First-principles data

| crystal | space group | case | functional | remark | conductivity ratio σ/σ_bulk assuming equal, constant relaxation times |
|---|---|---|---|---|---|
| CoAl | Pm-3m | free-standing 0.41 nm thick (111) film, 5 atomic layers, both faces Al-terminated, 300 K, current along [10-1] | PBEsol | not checked against measurements | 1.07 |
| Al3Sc | Pm-3m | free-standing 0.47 nm thick (111) film, 2 atomic layers, 300 K, current along [10-1] | PBEsol on rescaled r2SCAN geometries | not checked against measurements | 0.636 |